{"formula": "MnSn2Se3", "sg": "Pnma", "xc": "r2SCAN+rVV10", "nearest-neighbour bond length d(Mn–Se) [Å]": 2.50, "nearest-neighbour bond length d(Sn–Se) [Å]": 2.79}
{"formula": "calcium diselenite", "sg": "Pbca, orthorhombic", "xc": "r2SCAN", "nearest-neighbour bond length d(Se–O) [Å]": 1.66, "nearest-neighbour bond length d(Ca–O) [Å]": 2.35}
{"formula": "Rb2NaTi3F12", "sg": "P21/m, monoclinic", "xc": "r2SCAN+U", "nearest-neighbour bond length d(Ti–F) [Å]": 1.88, "nearest-neighbour bond length d(Na–F) [Å]": 2.24, "nearest-neighbour bond length d(Rb–F) [Å]": 2.82}
{"formula": "lanthanum magnesium pentaborate", "sg": "P21/c, monoclinic", "xc": "r2SCAN", "nearest-neighbour bond length d(B–O) [Å]": 1.35, "nearest-neighbour bond length d(Mg–O) [Å]": 2.07, "nearest-neighbour bond length d(La–O) [Å]": 2.39}
{"formula": "La2Fe2Al", "sg": "P4/mbm", "xc": "r2SCAN", "Fe–Fe nearest-neighbor distance [Å]": 2.35, "nearest-neighbour bond length d(Fe–Al) [Å]": 2.84, "nearest-neighbour bond length d(La–Fe) [Å]": 2.98}
{"formula": "K2GdF5", "sg": "Pnma, orthorhombic", "xc": "r2SCAN", "nearest-neighbour bond length d(Gd–F) [Å]": 2.22, "nearest-neighbour bond length d(K–F) [Å]": 2.64}
{"formula": "Ca2Ga2Si", "sg": "C2/m, monoclinic", "xc": "r2SCAN", "Ga–Ga nearest-neighbor distance [Å]": 2.38, "nearest-neighbour bond length d(Ga–Si) [Å]": 2.41, "nearest-neighbour bond length d(Ca–Ga) [Å]": 3.06, "nearest-neighbour bond length d(Ca–Si) [Å]": 3.11}
{"formula": "CaPd3Pt2", "sg": "P6/mmm, hexagonal", "xc": "r2SCAN", "Pd–Pd nearest-neighbor distance [Å]": 2.66, "nearest-neighbour bond length d(Pd–Pt) [Å]": 2.68, "nearest-neighbour bond length d(Ca–Pt) [Å]": 3.08}
{"formula": "germanium ditelluride", "sg": "Ibam, orthorhombic", "xc": "r2SCAN+rVV10", "nearest-neighbour bond length d(Ge–Te) [Å]": 2.61}
{"formula": "Ag2PoI4", "sg": "I4/m, tetragonal", "xc": "r2SCAN+rVV10", "nearest-neighbour bond length d(Ag–I) [Å]": 2.85, "nearest-neighbour bond length d(Po–I) [Å]": 3.05}
{"formula": "KHg(SO4)2", "sg": "P-3, trigonal", "xc": "r2SCAN", "nearest-neighbour bond length d(S–O) [Å]": 1.46, "nearest-neighbour bond length d(Hg–O) [Å]": 2.30, "nearest-neighbour bond length d(K–O) [Å]": 2.93}
{"formula": "C16H20N2O6", "sg": "P-1, triclinic", "xc": "r2SCAN+rVV10", "nearest-neighbour bond length d(H–O) [Å]": 1.02, "nearest-neighbour bond length d(C–H) [Å]": 1.08, "nearest-neighbour bond length d(C–O) [Å]": 1.22, "nearest-neighbour bond length d(O–N) [Å]": 1.32, "C–C nearest-neighbor distance [Å]": 1.37}
{"formula": "KReF6", "sg": "R-3m", "xc": "r2SCAN", "nearest-neighbour bond length d(Re–F) [Å]": 1.89, "nearest-neighbour bond length d(K–F) [Å]": 2.84}
{"formula": "Na3Rh3TiS8", "sg": "R-3m, rhombohedral", "xc": "r2SCAN", "nearest-neighbour bond length d(Rh–S) [Å]": 2.38, "nearest-neighbour bond length d(Ti–S) [Å]": 2.45, "nearest-neighbour bond length d(Na–S) [Å]": 2.84}
{"formula": "SmCu4Al8", "sg": "I4/mmm, tetragonal", "xc": "r2SCAN", "nearest-neighbour bond length d(Cu–Al) [Å]": 2.55, "Al–Al nearest-neighbor distance [Å]": 2.65, "nearest-neighbour bond length d(Sm–Al) [Å]": 3.06}
{"formula": "SrV2As2", "sg": "I4/mmm, tetragonal", "xc": "r2SCAN", "nearest-neighbour bond length d(V–As) [Å]": 2.52, "nearest-neighbour bond length d(Sr–As) [Å]": 3.29}
{"formula": "Th2AlSi2", "sg": "Immm, orthorhombic", "xc": "r2SCAN", "Si–Si nearest-neighbor distance [Å]": 2.47, "nearest-neighbour bond length d(Al–Si) [Å]": 2.69, "nearest-neighbour bond length d(Th–Si) [Å]": 3.11}
{"formula": "KHgInCl6", "sg": "P-31c, trigonal", "xc": "r2SCAN+rVV10", "nearest-neighbour bond length d(In–Cl) [Å]": 2.53, "nearest-neighbour bond length d(Hg–Cl) [Å]": 2.67, "nearest-neighbour bond length d(K–Cl) [Å]": 3.08}
{"formula": "IrPdZn5", "sg": "P4/mmm, tetragonal", "xc": "r2SCAN", "nearest-neighbour bond length d(Ir–Zn) [Å]": 2.54, "Zn–Zn nearest-neighbor distance [Å]": 2.60, "nearest-neighbour bond length d(Pd–Zn) [Å]": 2.63}
{"formula": "TaVWMo", "sg": "F-43m, cubic", "xc": "r2SCAN", "nearest-neighbour bond length d(Ta–Mo) [Å]": 2.73, "nearest-neighbour bond length d(Ta–V) [Å]": 2.73, "nearest-neighbour bond length d(V–W) [Å]": 2.73}
{"formula": "RbNaNbCl6", "sg": "P-31c", "xc": "r2SCAN+rVV10", "nearest-neighbour bond length d(Nb–Cl) [Å]": 2.43, "nearest-neighbour bond length d(Na–Cl) [Å]": 2.76, "nearest-neighbour bond length d(Rb–Cl) [Å]": 3.23}
{"formula": "Cs2Er2HfTe6", "sg": "C2/m, monoclinic", "xc": "r2SCAN+rVV10", "nearest-neighbour bond length d(Hf–Te) [Å]": 2.91, "nearest-neighbour bond length d(Er–Te) [Å]": 3.04, "nearest-neighbour bond length d(Cs–Te) [Å]": 3.75}
{"formula": "Ag(O2)F", "sg": "Cmcm", "xc": "r2SCAN+rVV10", "O–O nearest-neighbor distance [Å]": 1.22, "nearest-neighbour bond length d(Ag–F) [Å]": 2.17}
{"formula": "Ca4Al6O12S", "sg": "I-43m, cubic", "xc": "r2SCAN", "nearest-neighbour bond length d(Al–O) [Å]": 1.75, "nearest-neighbour bond length d(Ca–O) [Å]": 2.27, "nearest-neighbour bond length d(Ca–S) [Å]": 2.78}
{"formula": "PdCu6Zn", "sg": "P-6m2, hexagonal", "xc": "r2SCAN", "Cu–Cu nearest-neighbor distance [Å]": 2.53, "nearest-neighbour bond length d(Cu–Zn) [Å]": 2.58, "nearest-neighbour bond length d(Pd–Cu) [Å]": 2.58}
{"formula": "SnAs2", "sg": "Pbam, orthorhombic", "xc": "r2SCAN+rVV10", "As–As nearest-neighbor distance [Å]": 2.55, "nearest-neighbour bond length d(Sn–As) [Å]": 2.61}
{"formula": "CaRhAs", "sg": "I41md, tetragonal", "xc": "r2SCAN", "nearest-neighbour bond length d(Rh–As) [Å]": 2.37, "nearest-neighbour bond length d(Ca–Rh) [Å]": 3.09}
{"formula": "Nb2RhAl3", "sg": "P63/mmc, hexagonal", "xc": "r2SCAN", "nearest-neighbour bond length d(Rh–Al) [Å]": 2.49, "Nb–Nb nearest-neighbor distance [Å]": 2.80}
{"formula": "Ni5PdS8", "sg": "F-43m, cubic", "xc": "r2SCAN", "nearest-neighbour bond length d(Ni–S) [Å]": 2.21, "nearest-neighbour bond length d(Pd–S) [Å]": 2.29}
{"formula": "MoMn2PtN", "sg": "P4/mmm, tetragonal", "xc": "r2SCAN", "nearest-neighbour bond length d(Mn–N) [Å]": 1.99, "nearest-neighbour bond length d(Mo–N) [Å]": 2.04, "nearest-neighbour bond length d(Mo–Pt) [Å]": 2.81}
{"formula": "Mn9S8", "sg": "Fm-3m", "xc": "r2SCAN", "nearest-neighbour bond length d(Mn–S) [Å]": 2.33}
{"formula": "PdCr2Te4", "sg": "Fd-3m, cubic", "xc": "r2SCAN+rVV10", "nearest-neighbour bond length d(Pd–Te) [Å]": 2.60, "nearest-neighbour bond length d(Cr–Te) [Å]": 2.71}